DFT results

Q³ α-cristobalite SiO2(101) surface (4.9 SiOH nm⁻²), band of the bend of OH bonded to Si (mixed with the Si-O stretch of OH bonded to Si; motion of the slab's own bonds; 5 modes per cell) at the reacting site after the step Sn-O-H* + HfCl4 → Sn-O-HfCl3* + HCl (earlier: SnCl4 binds at O-H and loses Cl as HCl, then H2O replaces the grafted group's Cl with OH, releasing HCl (three times)), in-plane cell area of 1.6 nm² by DFT (PBEsol) (remark: such values missed their lab check in r2SCAN+rVV10; the product may have lower forms) => intensity-weighted band center in the harmonic approximation 882 1/cm